Calculated properties

Cs4TaNb3N8 (space group P-4) by OFR2 → electron effective mass m* 0.42 m0
4H-SiC (space group P63mc), +4.5% shear strain between [1-100] and [11-20] by MS2 → electron effective mass m* 0.35 m0 [measured: unstrained SiC (4H, P63mc): electron mass 0.4 m_e (per valley with 3 valleys, used for Richardson constant on (0001))]
Hf2Ni2AlAs (space group I-42d) by r2SCAN (remark: doubtful: the result may have an error that comes from the set-up or the analysis) → electron effective mass m* 0.64 m0
C2Cl6Zn (space group P21/c), at 2 GPa by HLE17 → electron effective mass m* 1.51 m0